Task: estimate the LDA+U result for AuSbV2O7 (space group C2) (+1.5% biaxial strain in the (001) plane).
Answer: theoretical bandgap 2.04 eV